Calculated properties

cubic gallium arsenide, Pt_{Ga} center, charge +1, spin 1, about Cs symmetry, nucleus: As with 4 Ga at 2.45 to 2.46 Å, 6.2 Å from the atom with the most spin, mean of 2 alike, the lower in isotropic coupling's size of 2 such | PBEsol on HSE06 geometries (remark: the ground state is unsure; sensitive to the k-mesh) | quadrupole coupling eQVzz/h of ⁷⁵As: 7.00 MHz | net spin on the atom (in its Voronoi cell): 0.037 electrons